When C₆H₄BrHgNO₂ in C2/c is calculated with r²SCAN+rVV10, the conduction-band effective mass along b is 1.0 mₑ, the electron effective mass along the a axis is 1.0 mₑ and the effective electron mass along c* is 1.6 mₑ.